At the DFT (r2SCAN) level, a Ga atom (neighbours O at 1.81, 1.82, 1.85 and 1.87 Å; nearest metal Zn at 2.86 Å) in amorphous InGaZnO4 (defect-free, quenched sample 5) (remark: not checked against measurements; a learned potential made the glass) shows an initial-state chemical shift of the Ga 1s binding energy from its mean in the defect-free film of -0.06 eV.